Computed values

## Ru2Al3 in I4/mmm, bound C–vacancy pair, with the vacancy on the Ru site,
r²SCAN results
remark: not checked against measurements
base-10 logarithm of the number of vacancies per host atom needed to bind half of the carbon atoms at 100 °C: -8.8
base-10 logarithm of the number of vacancies per host atom needed to bind half of the carbon atoms at 400 °C: -5.1
base-10 logarithm of the number of vacancies per host atom needed to bind half of the carbon atoms at 800 °C: -3.4